Formula & Symmetry & Case & Method & Remark & Result \\
\hline
hexagonal La2O3 & P-3m1 & B on O's site, on the 1a site with 6 La + 6 O neighbours at a mean 2.94 Å, with the pure elements as reservoirs & HSE06 & an unsure finite-size correction; not checked against measurements & formation energy (E_F = E_g/2) 3.63 eV; lowest-formation-energy charge state at midgap 5 e; defect formation energy at the valence band maximum (q = +5) -9.55 eV \\
α-stannous oxide & - & Ar in an interstitial position, chemical potentials referenced to the elemental phases & r2SCAN+rVV10 with HSE06 band edges & an unsure finite-size correction; a lower state may be missing; not converged with the cell's size; not checked against measurements & formation energy (E_F = E_g/2) 4.48 eV; lowest-formation-energy charge state at midgap 0.00 e \\
beta-silicon carbide & - & O in an interstitial position, chemical potentials referenced to the elemental phases & r2SCAN with HSE06 band edges & a lower state may be missing; not checked against measurements & formation energy (E_F = E_g/2) 1.28 eV; lowest-formation-energy charge state at midgap 0.00 e \\
zinc blende indium(III) arsenide & F4̄3m & substitutional I on the As site, chemical potentials referenced to the elemental phases & r2SCAN+rVV10 with HSE06 band edges & not converged with the cell's size; not checked against measurements & formation energy (E_F = E_g/2) 0.07 eV; lowest-formation-energy charge state at midgap 2 e \\
cubic scandia & - & substitutional H on the O site, chemical potentials referenced to the elemental phases & rev-vdW-DF2 with HSE06 band edges & not checked against measurements & formation energy (E_F = E_g/2) 4.24 eV; lowest-formation-energy charge state at midgap 1 e \\
normal spinel magnesium aluminum oxide & - & substitutional La on the Al site, chemical potentials referenced to the elemental phases & rev-vdW-DF2 with HSE06 band edges & not converged with the cell's size; not checked against measurements & formation energy (E_F = E_g/2) 3.30 eV; lowest-formation-energy charge state at midgap 0.00 e \\
wurtzite indium(III) nitride & - & substitutional Mo on the In site, chemical potentials referenced to the elemental phases & r2SCAN with HSE06 band edges & an unsure finite-size correction; not checked against measurements & formation energy (E_F = E_g/2) -3.06 eV; lowest-formation-energy charge state at midgap 3 e \\
cubic boron arsenide & F4̄3m & substitutional Fe on the B site, chemical potentials referenced to the elemental phases & rev-vdW-DF2 with HSE06 band edges & not checked against measurements & formation energy (E_F = E_g/2) 2.50 eV; lowest-formation-energy charge state at midgap 0.00 e \\
ferroelectric lithium tantalate & R3c & substitutional Mo on the Li site, chemical potentials referenced to the elemental phases & rev-vdW-DF2 with HSE06 band edges & an unsure finite-size correction; not checked against measurements & formation energy (E_F = E_g/2) 1.12 eV; lowest-formation-energy charge state at midgap 4 e \\
rhombohedral YOF & R-3m & interstitial Cu, with the pure elements as reservoirs & HSE06 & a lower state may be missing; not checked against measurements & formation energy (E_F = E_g/2) 2.94 eV; lowest-formation-energy charge state at midgap 1 e; defect formation energy at the valence band maximum (q = +3) -2.43 eV; defect formation energy at the valence band maximum (q = +2) -2.08 eV; defect formation energy at the valence band maximum (q = +1) -0.38 eV; defect formation energy at the valence band maximum (q = -1) 10.61 eV \\
m-zirconium dioxide & - & substitutional Si on the Zr site, chemical potentials referenced to the elemental phases & r2SCAN with HSE06 band edges & not checked against measurements & formation energy (E_F = E_g/2) 4.65 eV; lowest-formation-energy charge state at midgap 0.00 e \\
ScAl7N8 & Cm & Ni on Al's site, an ordered alloy, on the 2a site with 4 N neighbours at a mean 1.91 Å, with the pure elements as reservoirs & r2SCAN with HSE06 band edges & not checked against measurements & formation energy (E_F = E_g/2) 4.65 eV; lowest-formation-energy charge state at midgap -1 e \\
GeAsSe & Pnna & F in an interstitial position, chemical potentials referenced to the elemental phases & rev-vdW-DF2 with HSE06 band edges & a lower state may be missing; not checked against measurements & formation energy (E_F = E_g/2) -1.83 eV; lowest-formation-energy charge state at midgap -1 e \\
rhombohedral germanium monotelluride & - & Ru in an interstitial position, chemical potentials referenced to the elemental phases & r2SCAN+rVV10 with HSE06 band edges & a lower state may be missing; not checked against measurements & formation energy (E_F = E_g/2) 1.38 eV; lowest-formation-energy charge state at midgap 0.00 e \\
cubic diamond (carbon) & - & substitutional La, chemical potentials referenced to the elemental phases & HSE06 & not converged with the cell's size; a hybrid suits this metal reservoir poorly; not checked against measurements & formation energy (E_F = E_g/2) 20.72 eV; lowest-formation-energy charge state at midgap 0.00 e; defect formation energy at the valence band maximum (q = +2) 18.55 eV; defect formation energy at the valence band maximum (q = +1) 18.58 eV; defect formation energy at the valence band maximum (q = 0) 20.72 eV; defect formation energy at the valence band maximum (q = -1) 23.48 eV \\
HZO (HfZrO₄) & P2₁ & substitutional Au on the Zr site, ordered alloy, elemental reference states for all atomic chemical potentials & rev-vdW-DF2 with HSE06 band edges & not checked against measurements & formation energy (E_F = E_g/2) 10.71 eV; lowest-formation-energy charge state at midgap -1 e \\